Computed values

We ran r²SCAN+U on KFePdF6 (space group No. 139) and found that its shear modulus is 31 GPa and its Young's modulus is 83 GPa.

We ran r²SCAN on the (111) surface of Pb2HfReO6 (space group C2/m) and found that its ionization potential is 3.75 eV.

We ran r²SCAN on K2SnTe5 (space group I4/mcm) and found that its bulk modulus is 18 GPa.

We ran r²SCAN on NaLiTi2H2F12 (space group No. 15) and found that its formation energy is -3.12 eV/atom.

We ran r²SCAN on BaAlSn3 (space group No. 8) and found that its density is 5.52 g/cm³, its cohesive energy is 3.48 eV/atom and its states at Fermi level is 0.079 per eV per atom.

We ran vdW-DF3-opt2 on TiNbSe3 (space group No. 182) and found that its volume is 19.8 Å³/atom.

When Al3Si4Sb3 (space group C2) is calculated with r²SCAN+rVV10, the density is 3.66 g/cm³, the energy above competing phases is 127 meV/atom and the cohesive energy is 3.90 eV/atom.

We ran r²SCAN+U on lithium nickel oxide (space group No. 9) and found that its density is 4.78 g/cm³. As measured, LiNiO2 (R-3m) has a density of 4.8 g/cm³.

We ran r²SCAN on a (1 1 1) slab of Hf3WN6 (space group No. 206) and found that its surface energy is 1.28 J/m2.

We ran r²SCAN on MgMn4Ge3 (space group No. 129) and found that its volume is 16.5 Å³/atom.

When CsRa4B3N6 (space group No. 229) is calculated with r²SCAN, the magnetic moment is 0.00 μB/atom.

When Ba2SrPb2Sn4 (space group No. 12) (start: HSE06) is calculated with G0W0 from HSE06 with spin-orbit coupling, the margin of the class by G0W0 is 0.95 eV, the inversion energy by G0W0 (negative if inverted) is -1.84 eV and the lasting inversion energy by G0W0 is -0.95 eV.

When niobium dioxyfluoride (space group No. 204) is calculated with r²SCAN, the shear modulus is 18 GPa and the Young's modulus is 49 GPa.

We ran G0W0 from HSE06 with spin-orbit coupling on BaSn2 (space group P-3m1) (start: HSE06) and found that its margin of the class by G0W0 is 0.73 eV, its inversion energy by G0W0 (negative if inverted) is -1.55 eV and its lasting inversion energy by G0W0 is -0.73 eV.

We ran r²SCAN+U on Cu4SiO6 (space group No. 21) and found that its largest atomic moment is 0.67 μB, its magnetisation is 0.00 T and its lead of parallel spins over the best other order is -23.9 meV per magnetic atom.

When SiTeS4 (space group No. 14) is calculated with r²SCAN+rVV10, the density is 3.14 g/cm³, the energy above competing phases is 50 meV/atom and the cohesive energy is 3.60 eV/atom.

When Nb2VN3 (space group No. 164) is calculated with GGA-PBEsol, the magnetic moment is 0.00 μB/atom.

We ran r²SCAN on Ta3O4N (space group No. 150) (remark: without spin-orbit coupling) and found that its calculated band gap is 0.00 eV.

We ran r²SCAN on Ba3CdZnSc2As2O5 (space group No. 119) and found that its volume is 18.3 Å³/atom.

When MnFeF6 (space group No. 15) is calculated with HSE, the mean altermagnetic splitting in HSE06 is 0.110 eV.

We ran r²SCAN+U on GdCuO3 (space group No. 167) and found that its bulk modulus is 186 GPa.

When ferric oxide (space group No. 36) is calculated with the RPA on the spins' coupling (on r²SCAN+U's orbitals), the lead of parallel spins by the RPA is -348 meV per magnetic atom.

When FeCoPd4Be6 (space group No. 123) (double counting: fixed, bands: pbesol, kelvin: 600) is calculated with PBEsol+DMFT at 600 K with a fixed double counting, the magnetic ions' share of the states at the poorer edge of the gap by DMFT, taken as 0 if there is no gap or a wide band sets it is 0.00 %.

When rock-salt SnP (space group Fm-3m) is calculated with r²SCAN+rVV10, the volume is 21.2 Å³/atom.